Computed values

Crystal & Symmetry & System & Theory & Remark & Result \\
\hline
VCoGe & Pnma & - & OFR2 & - & density of states N(E) averaged over approximately EF ± 0.4 eV 0.853 states/eV per atom \\
C38-type manganese aluminum germanide & - & Sn_{Ge} defect, doped with 12.5% tin & DFT-PBEsol & - & density of states N(E) averaged over approximately EF ± 0.4 eV 0.543 states/eV per atom; spin polarization near the Fermi level -37.85 %; net spin magnetisation per cell 14.01 Bohr magnetons; largest local magnetic moment (spin contribution) 1.866 Bohr magnetons \\
AuNi5Se8 & F-43m & neutral V_{Se} defect (next to 4 Ni), 28 atoms/cell & DFT-HSE06 & - & density of states N(E) averaged over approximately EF ± 0.4 eV 0.383 states/eV per atom \\
HfTiSe4 & P2/m & - & optPBE-vdW & - & density of states N(E) averaged over approximately EF ± 0.4 eV 0.283 states/eV per atom; ΔH_mix relative to HfSe2 (P-3m1) and TiSe2 (P-3m1) 15.38 meV atom⁻¹ \\
BaPd2Al & R-3m & - & DFT-HSE06 & - & density of states N(E) averaged over approximately EF ± 0.4 eV 0.410 states/eV per atom \\
Cu5Hg2Ga & Fmmm & - & DFT-r2SCAN & - & density of states N(E) averaged over approximately EF ± 0.4 eV 0.232 states/eV per atom \\
Ti4AuSbN2 & P-6m2 & - & DFT-HSE06 & - & density of states N(E) averaged over approximately EF ± 0.4 eV 0.536 states/eV per atom \\
SrFeRhAs2 & I-4m2 & neutral As-on-Fe antisite, 25-atom cell & DFT-HSE06 & - & density of states N(E) averaged over approximately EF ± 0.4 eV 0.360 states/eV per atom \\
In8Bi4Se3S & C222 & - & DFT-PBEsol & - & density of states N(E) averaged over approximately EF ± 0.4 eV 0.326 states/eV per atom; frequency of the highest optical mode at Γ in the computed cell 169.1 cm^-1 \\
Ba5Ga5Sn & P-6m2 & Pb_{Sn} defect, 1 in every 4 substituted & optPBE-vdW & doubtful & density of states N(E) averaged over approximately EF ± 0.4 eV 0.425 states/eV per atom \\
PdAu4InSn2 & Pm & Sb substituting for Sn (next to 6 Au, 2 In and 2 Pd), 1 in 8 & BEEF-vdW & - & density of states N(E) averaged over approximately EF ± 0.4 eV 0.342 states/eV per atom \\
Y8GeAs4S3 & R-3m & - & DFT-PBEsol & - & density of states N(E) averaged over approximately EF ± 0.4 eV 0.242 states/eV per atom \\
Hf4Co7Ge6 & Im-3m & - & DFT-HSE06 & - & density of states N(E) averaged over approximately EF ± 0.4 eV 0.418 states/eV per atom \\
WCrMn4 & F-43m & Re_{W} defect, 1 in every 4 substituted & TM & - & density of states N(E) averaged over approximately EF ± 0.4 eV 1.283 states/eV per atom \\
Si11C & P3m1 & Ge_{C} defect, 1 in every 4 substituted & AM05 & - & density of states N(E) averaged over approximately EF ± 0.4 eV 0.084 states/eV per atom \\
La5GeSe4 & I4/m & neutral H_{i} defect, 30 atoms/cell & DFT-HSE06 & - & density of states N(E) averaged over approximately EF ± 0.4 eV 0.366 states/eV per atom \\
Nb2MoSe6 & P-1 & neutral Nb_{Mo} defect, 36 atoms/cell & DFT-r2SCAN & - & density of states N(E) averaged over approximately EF ± 0.4 eV 0.336 states/eV per atom \\
Ta4Mo4S2Se13I & Cm & - & MS0 & - & density of states N(E) averaged over approximately EF ± 0.4 eV 0.416 states/eV per atom \\
CmSe2 & P4/nmm & Br substituting for Se (8-fold site), 1 in 16 & DFT-PBEsol & doubtful & density of states N(E) averaged over approximately EF ± 0.4 eV 0.336 states/eV per atom; spin polarization near the Fermi level -53.67 %; net spin magnetisation per cell 55.39 Bohr magnetons \\
Ni3ZnAl2 & P4/mmm & Pb_{Al} defect, 1 in every 8 substituted & DFT-HSE06 & - & density of states N(E) averaged over approximately EF ± 0.4 eV 0.341 states/eV per atom \\
Mg3Rh2PdIn3 & P-62m & Cu_{Rh} defect, 1 in every 6 substituted & DFT-HSE06 & - & density of states N(E) averaged over approximately EF ± 0.4 eV 0.343 states/eV per atom \\
strontium metagermanate (SrGeO3) & Pm-3m & Zr_{Sr} defect, 1 in every 8 substituted & DFT-PBEsol & - & density of states N(E) averaged over approximately EF ± 0.4 eV 0.052 states/eV per atom \\
Ca2CdAuZn4 & Pm & - & AM05 & - & density of states N(E) averaged over approximately EF ± 0.4 eV 0.504 states/eV per atom \\
Ca2AgZn4Ge3 & P-4m2 & - & DFT-HSE06 & - & density of states N(E) averaged over approximately EF ± 0.4 eV 0.210 states/eV per atom \\
ZrRu3C & Pm-3m & Mo_{Zr} defect, 1 in every 8 substituted & DFT-PBEsol & - & density of states N(E) averaged over approximately EF ± 0.4 eV 0.375 states/eV per atom \\
Ta2IrAl3 & P63/mmc & - & DFT-HSE06 & - & density of states N(E) averaged over approximately EF ± 0.4 eV 0.432 states/eV per atom \\
WSiC2 & R3m & neutral C vacancy (4-fold site), 28-atom cell & DFT-PBEsol & - & density of states N(E) averaged over approximately EF ± 0.4 eV 0.403 states/eV per atom \\
MgLa4Zn & P4/mmm & Sn substituting for Mg, 1 in 4 & DFT-PBEsol & - & density of states N(E) averaged over approximately EF ± 0.4 eV 1.218 states/eV per atom \\
Ta4IrRuAl6 & P-3m1 & - & DFT-PBEsol & - & density of states N(E) averaged over approximately EF ± 0.4 eV 0.595 states/eV per atom; ΔH_mix relative to Ta2RuAl3 (P63/mmc) and Ta2IrAl3 (P63/mmc) -0.307 meV atom⁻¹ \\
Sn5Ge5Si2 & Pm & C_{Ge} defect (next to 2 Ge and 2 Sn), 1 in every 10 substituted & HSE12s & - & density of states N(E) averaged over approximately EF ± 0.4 eV 0.081 states/eV per atom \\
CaPt2Ga2 & P4/nmm & neutral V_{Ca} defect, 30 atoms/cell & HSE12s & - & density of states N(E) averaged over approximately EF ± 0.4 eV 0.352 states/eV per atom \\
Ni2InSn & Pmm2 & Cu_{Ni} defect (site 1 of 4), 1 in every 12 substituted & DFT-PBEsol & doubtful: the average over energy may be far from the value at the Fermi level itself, and can even change the other way & density of states N(E) averaged over approximately EF ± 0.4 eV 0.502 states/eV per atom \\